Computed values

crystal	space group	case	functional	remark	result
amorphous InGaZnO4 of low density (5.24 g/cm³)	-	Ga atom (bonded to 4 O; 3.96 Å from the defect) at an O vacancy holding two H (charge 0; as two H on metals; the missing O was bonded to 2 Ga and 2 Zn; nearest metals Ga at 1.8 Å, Zn at 2.1 Å, Ga at 2.7 Å, Zn at 2.7 Å and Zn at 3.6 Å)	HSE06 on r²SCAN geometries	such values missed their lab check; a learned potential made the glass; includes a lasting rearrangement of the glass	⁷¹Ga QCC (C_Q) 19.9 MHz
lithium- and boron-codoped wurtzite ZnO, with 25% and 25% of cation sites occupied, respectively	-	stress-free, one quasi-random Zn24Li12B12O48 cell	DFT-LDA	not checked against measurements	thickness-extensional coupling factor squared, k_t² 4.3 %
hexagonal Re	P63/mmc	γ-line for a rigid shift of 1/3[-12-10] on the (10-10) plane, under 2% tensile biaxial strain in the plane	r2SCAN meta-GGA	-	magnitude of the slip vector 2.814 Å
Fe atom at an interstitial site inside a suspended 2H-MoTe2 monolayer	-	-	r²SCAN+rVV10 + SOC	such values missed their lab check	E(+1/+2) - E_VBM -0.64 eV; E_CBM - E(+1/+2) 1.68 eV; vacuum-referenced (+2/+1) charge transition level -5.59 eV; E(0/+1) - E_VBM 0.27 eV; E_CBM - E(0/+1) 0.77 eV; vacuum-referenced (+1/0) charge transition level -4.68 eV
the reaction Ti(N(CH3)2)Cp(NH)* → Ti(N(CH3)2)CpN* + H* on N/Ti-terminated TiN(100)	-	-	harmonic transition-state theory on optB88-vdW//rev-vdW-DF2	the same calculation in rev-vdW-DF2 missed its lab check on barriers	lg(k_fwd/s⁻¹) at 200 °C -2.9; lg(k_fwd/s⁻¹) at 300 °C -0.2; lg(k_fwd/s⁻¹) at 400 °C 1.8; 300 °C reverse rate constant per site at unit coverages, log10(k/s⁻¹) 6.4
OsSi	Pm-3m	interstitial Si, in an open site, not as a dumbbell, lowest such form found	RPBE + dilute-defect thermodynamics with r²SCAN vibrations	not checked against measurements; uses lower magnetic states in which it wasn't relaxed	log₁₀ of the thermal-equilibrium defect concentration per lattice site at 400 °C at exact stoichiometry -43.7; lg cd at thermal equilibrium, 400 °C, +0.2 at.% Os off stoichiometry, cd per lattice site -48.4; lg cd at thermal equilibrium, 400 °C, +0.2 at.% Si off stoichiometry, cd per lattice site -39.1
gaseous InCl2(OEt)	-	name: dichloro(ethoxo)indium	PBE0-D3(BJ)//ωB97X-D3(BJ)	not checked against measurements	vertical IE 10.07 eV; vertical electron affinity 0.83 eV; EA_adiab 2.11 eV; E(neutral) − E(anion) at the anion's equilibrium geometry 3.21 eV
Pca2₁ ZrO2 with 6.25% Ba on cation sites, compensated by vacancies on 3.12% of O sites	-	(111) film at 0% biaxial strain, one quasi-random Zr30Ba2O62 cell, single domain, axis 1 the long one and 3 along the polarization as counted from fluorite	r2SCAN meta-GGA	not checked against measurements	d33,f along the film normal -6.15 pm/V